ωB97M-V//r2SCAN+rVV10 run on amorphous HfO2 with 6.7 OH/nm², reaction O-H* + Hf(OiPr)4 → O-Hf(OiPr)3* + iPrOH (Hf(OiPr)4 = tetraisopropoxohafnium) at a full inhibitor layer of aniline (bound by aniline + OH* → C6H6N* + H2O; 4.2 per nm²), in-plane cell area 1.19 nm² (remark: not checked against measurements; a surface atom is drawn up, over an unknown barrier; one patch of a glass that a learned potential made) finished: reaction energy (from the separated reactants to the adsorbed products) = -0.12 eV, reaction energy (from the separated reactants to the separated products) = 0.52 eV
transition-state theory on r2SCAN+rVV10 run on methylated amorphous SiO2 (a model of SiOCH), with 2.8 Si-CH3 and 1.4 OH per nm², carrying the product of O-H* + MoCp2H2 → O-MoH2(C5H5)* + CpH, reaction MoH2(C5H5)* + H2 → MoH3* + CpH, 1.45 nm² periodic slab, gas held at 10 Pa (remark: not checked against measurements; a higher saddle may lie on the way; an unconfirmed saddle; one patch of a glass that a learned potential made; the slab may have a lower form) finished: log10 of the net rate per site in s⁻¹, ignoring competing reactions (150 °C) = -26.5, log10 of the net rate per site in s⁻¹, ignoring competing reactions (250 °C) = -19.8, log10 of the net rate per site in s⁻¹, ignoring competing reactions (350 °C) = -15.3, log10 of the net rate per site in s⁻¹, ignoring competing reactions (450 °C) = -12.1
transition-state theory on optB88-vdW//r2SCAN+rVV10 run on clean Ru(10-10), reaction MoOCl4 → MoOCl3* + Cl*, 0.92 nm² periodic slab, gas held at 10 Pa (remark: r2SCAN+rVV10 missed its lab check on sticking probabilities; its electronic state is in doubt; other bonds change too; r2SCAN+rVV10's magnetism here may be an artefact) finished: log10 of the reverse rate constant in s⁻¹ (250 °C) = 3.7, log10 of the reaction probability per collision (250 °C) = 0.0
r2SCAN+rVV10 run on native oxide of Co metal (wurtzite CoO(0001) model, 5.7 bridging OH groups per nm²), reaction Ru(tmm)(CO)3 → Ru(tmm)(CO)2* + CO (Ru(tmm)(CO)3 = tricarbonyl(trimethylenemethane)ruthenium) at a full inhibitor layer of ethanol (bound by EtOH + OH* → C2H5O* + H2O; 5.7 per nm²), in-plane cell area 1.40 nm² (remark: not checked against measurements; from a constrained structure, not a true saddle; the inhibitors move aside, over an unknown barrier) finished: transition-state energy (relative to the separated reactants) = 4.17 eV, activation barrier (from the adsorbed state) = 4.55 eV, shift of the transition-state energy by the inhibitor (inhibited less uninhibited surface, each at its best site) = 3.47 eV
rev-vdW-DF2//r2SCAN+rVV10 run on bare TiN(100), reaction Mo(CO)6 → Mo(CO)5* + CO* at a full inhibitor layer of benzenethiol (bound by PhSH → C6H5S* + ½ H2; 2.8 per nm²), less one molecule per cell,, 1.78 nm² cell (remark: not checked against measurements; the inhibitors move aside, over an unknown barrier) finished: transition-state energy (relative to the separated reactants) = 0.23 eV, shift of the transition-state energy by the inhibitor (inhibited less uninhibited surface, each at its best site) = 0.81 eV, reaction energy (from the separated reactants to the adsorbed products) = -0.68 eV
rev-vdW-DF2//r2SCAN+rVV10 run on clean W(110), reaction [C6H6N]* + HfCl4 → Cl* + [C6H6N]HfCl3* at a full inhibitor layer of aniline (bound by aniline → C6H6N* + ½ H2; 2.7 per nm²), in-plane cell area 1.48 nm² (remark: not checked against measurements) finished: reaction energy (from the separated reactants to the adsorbed products) = -0.97 eV
rev-vdW-DF2//r2SCAN+rVV10 run on (2×1)-reconstructed Si(100) with each dimer capped by one OH and one H (OH groups all on the same side of the row), reaction Ru(tmm)(CO)3 → Ru(tmm)(CO)2* + CO (Ru(tmm)(CO)3 = tricarbonyl(trimethylenemethane)ruthenium) at a full inhibitor layer of (dimethylamino)trimethylsilane (bound by SiMe3(NMe2) + H* → SiC3H9* + C2H7N; 3.4 per nm²), in-plane cell area 1.18 nm² (remark: not checked against measurements; a surface atom is drawn up, over an unknown barrier; from a constrained structure, not a true saddle; its electronic state is in doubt; other bonds change too) finished: transition-state energy (relative to the separated reactants) = 4.91 eV, activation barrier (from the adsorbed state) = 5.25 eV, shift of the transition-state energy by the inhibitor (inhibited less uninhibited surface, each at its best site) = 3.74 eV
r2SCAN+rVV10 run on bare Cu(111), reaction Cu(dmap)2 → C10H23CuN2O2* + H* (by C-H scission; Cu(dmap)2 = bis(1-dimethylamino-2-propoxo)copper), 1.48 nm² cell (remark: this method missed its lab check on barriers) finished: transition-state energy (relative to the separated reactants) = -1.59 eV
transition-state theory on rev-vdW-DF2//r2SCAN+rVV10 run on clean Mo(110), triisobutylaluminium adsorbed on a full inhibitor layer of (dimethylamino)trimethylsilane (bound by SiMe3(NMe2) → SiC5H14N* + ½ H2; 2.0 per nm²), less one molecule per cell,, 1.54 nm² periodic slab, gas held at 10 Pa (remark: not checked against measurements; with estimated vibrations) finished: log10 of the equilibrium fractional coverage by the intact molecule, ignoring reactions (250 °C) = 0.0
HSE06-D3(BJ)//r2SCAN+rVV10 with a ωB97M-V cluster correction run on β-Si3N4(0001) covered with Cl (6.0 nm⁻²) and NH (6.0 nm⁻²), reaction MoF6 → MoF5(Cl)* + F* (in which the surface's Si-Cl bond parts, with what it took from the surface in brackets), in-plane cell area 1.50 nm² (remark: not checked against measurements; a product has no bond to the surface, and might desorb) finished: reaction energy (from the separated reactants to the adsorbed products) = -0.61 eV
r2SCAN+rVV10 run on bare amorphous Al2O3, reaction Ru(tmm)(CO)3 → RuC7H6O3* (in which its C bonds to the surface's O; Ru(tmm)(CO)3 = tricarbonyl(trimethylenemethane)ruthenium), 1.11 nm² cell (remark: this method missed its lab check on barriers; one patch of a glass that a learned potential made) finished: transition-state energy (relative to the separated reactants) = -0.67 eV
rev-vdW-DF2//r2SCAN+rVV10 run on amorphous MoO3 with 4.1 OH/nm² (model of the native oxide on Mo), reaction O-H* + Ru(EtCp)2 → O-Ru(EtCp)* + EtCpH (Ru(EtCp)2 = bis(ethylcyclopentadienyl)ruthenium) at a full inhibitor layer of 3-hexyne (bound by hexyne + H* → C6H11*; 2.7 per nm²), in-plane cell area 1.46 nm² (remark: not checked against measurements; a higher saddle may lie on the way; a lower path may exist; from a constrained structure, not a true saddle; one patch of a glass that a learned potential made) finished: transition-state energy (relative to the separated reactants) = 2.00 eV, activation barrier (from the adsorbed state) = 2.59 eV, shift of the transition-state energy by the inhibitor (inhibited less uninhibited surface, each at its best site) = 1.98 eV
transition-state theory on rev-vdW-DF2//r2SCAN+rVV10 run on (0001)-oriented hexagonal La2O3 with a hydroxyl-terminated surface carrying 10.0 OH sites per nm², bis(ethylcyclopentadienyl)ruthenium adsorbed on a full inhibitor layer of butanethiol (bound by BuSH + OH* → C4H9S* + H2O; 5.8 per nm²), 1.20 nm² periodic slab, gas held at 10 Pa (remark: not checked against measurements; crowded by its periodic images; the slab has a lower form; the surface has many forms, and lower ones may exist; with estimated vibrations) finished: log10 of the equilibrium fractional coverage by the intact molecule, ignoring reactions (250 °C) = -10.4
transition-state theory on rev-vdW-DF2//r2SCAN+rVV10 run on amorphous WO3 with 4.1 OH per nm² (a model of tungsten's native oxide), reaction O-H* + HfCl4 → O-HfCl3* + HCl at a full inhibitor layer of 3-hexyne (bound by hexyne + H* → C6H11*; 2.7 per nm²), less one molecule per cell,, 1.46 nm² cell, gas at 10 Pa (remark: not checked against measurements; one patch of a glass that a learned potential made; with estimated vibrations) finished: log10 of the net rate per site in s⁻¹, ignoring competing reactions (150 °C) = 1.2, log10 of the net rate per site in s⁻¹, ignoring competing reactions (250 °C) = 1.0, log10 of the net rate per site in s⁻¹, ignoring competing reactions (350 °C) = 0.9
transition-state theory on r2SCAN+rVV10 run on pristine C54-TiSi2(001), tetrakis(dimethylamido)hafnium adsorbed on a full inhibitor layer of ethanol (bound by EtOH → C2H5O* + H*; 5.1 per nm²), less one molecule per cell,, 1.57 nm² periodic slab, gas held at 10 Pa (remark: not checked against measurements; the slab has a lower form; with estimated vibrations) finished: log10 of the equilibrium fractional coverage by the intact molecule, ignoring reactions (250 °C) = -8.1
r2SCAN+rVV10 run on disordered RuO2 layer on Ru(0001), with 3.8 OH per nm² (a model of ruthenium's native oxide), reaction C3H9Si* + H2O → C3H10OSi + H* at a full inhibitor layer of (dimethylamino)trimethylsilane (bound by SiMe3(NMe2) + H* → SiC3H9* + C2H7N; 2.5 per nm²), in-plane cell area 1.57 nm² (remark: this method missed its lab check on layers' densities and losses; one patch of a glass that a learned potential made) finished: reaction energy (from the separated reactants to the adsorbed products) = -0.17 eV, reaction energy (from the separated reactants to the separated products) = 0.67 eV, desorption energy of the gaseous product = 0.84 eV
transition-state theory on optB88-vdW//r2SCAN+rVV10 run on amorphous InGaZnO4 with 6.9 OH per nm², reaction O-H* + HfCp(NMe2)3 → O-Hf(C5H5)(NMe2)2* + HNMe2 (HfCp(NMe2)3 = (cyclopentadienyl)tris(dimethylamido)hafnium), 1.16 nm² cell, gas at 10 Pa (remark: r2SCAN+rVV10 missed its lab check on sticking probabilities; a lower path may exist; one patch of a glass that a learned potential made; the slab has a lower form; with estimated vibrations) finished: log10 of the net rate per site in s⁻¹, ignoring competing reactions (150 °C) = 1.4, log10 of the net rate per site in s⁻¹, ignoring competing reactions (250 °C) = 3.5, log10 of the net rate per site in s⁻¹, ignoring competing reactions (350 °C) = 4.0, log10 of the net rate per site in s⁻¹, ignoring competing reactions (450 °C) = 3.9
transition-state theory on optB88-vdW//r2SCAN+rVV10 run on Cl-covered Si0.5Ge0.5(100)-(2×1) in which both atoms of every dimer carry one Cl each, reaction Si3H8 → SiH(SiH3)2* + H*, 1.22 nm² periodic slab, gas held at 10 Pa (remark: r2SCAN+rVV10 missed its lab check on sticking probabilities; one random arrangement of the alloy; the product can fall back, so it assumes a further step that takes 1 s; with estimated vibrations) finished: log10 of the net rate per site in s⁻¹, ignoring competing reactions (150 °C) = -15.5, log10 of the net rate per site in s⁻¹, ignoring competing reactions (250 °C) = -15.0, log10 of the net rate per site in s⁻¹, ignoring competing reactions (350 °C) = -14.9, log10 of the net rate per site in s⁻¹, ignoring competing reactions (450 °C) = -14.8
transition-state theory on optB88-vdW//r2SCAN+rVV10 run on bare cubic-phase TaN(100) with a distortion, pentakis(dimethylamido)tantalum adsorbed on a full inhibitor layer of aniline (bound by aniline → C6H6N* + ½ H2; 3.9 per nm²), less one molecule per cell,, 1.54 nm² periodic slab, gas held at 10 Pa (remark: not checked against measurements; its electronic state is in doubt; the ideal slab's distortion is peculiar to this cell; with estimated vibrations) finished: log10 of the equilibrium fractional coverage by the intact molecule, ignoring reactions (250 °C) = -4.2
transition-state theory on r2SCAN+rVV10 run on clean CoSi2(111) terminated by a Si-Co-Si trilayer, reaction [C4H9S]* + HfCl4 → Cl* + [C4H9S]HfCl3 at a full inhibitor layer of butanethiol (bound by BuSH → C4H9S* + H*; 3.6 per nm²), 1.10 nm² periodic slab, gas held at 10 Pa (remark: not checked against measurements; from a constrained structure, not a true saddle; with estimated vibrations) finished: Arrhenius activation energy of the reaction from the adsorbed state (250 °C) = 0.68 eV, log10 of the prefactor of the reaction from the adsorbed state in s⁻¹ (250 °C) = 12.6, log10 of the rate constant of the reaction from the adsorbed state in s⁻¹ (250 °C) = 6.1, log10 of the reaction probability per collision (250 °C) = -7.2